Simulation summary

Crystal & Space group & System & Theory & Remark & Result \\
\hline
Co on W's site beside O on Se's site in free-standing monolayer 2H-WSe$_2$ & - & - & dielectric-dependent range-separated hybrid r2SCAN & such values missed their lab check & transition level above valence band (+1/0) 0.43 eV; transition level below conduction band (+1/0) 2.15 eV; transition level relative to the vacuum level (+1/0) -5.34 eV; transition level above valence band (0/-1) 1.49 eV; transition level below conduction band (0/-1) 1.09 eV; transition level relative to the vacuum level (0/-1) -4.28 eV \\
B-niobium pentoxide & C2/c, no. 15 & $\mathrm{Cd_{Nb}}$ defect & hybrid DFT (HSE06) & the host's gap is unsure & transition level above valence band (+3/+2) 0.79 eV; transition level below conduction band (+3/+2) 3.29 eV; transition level above valence band (+2/+1) 1.22 eV; transition level below conduction band (+2/+1) 2.86 eV; transition level above valence band (+1/-3) 1.57 eV; transition level below conduction band (+1/-3) 2.51 eV \\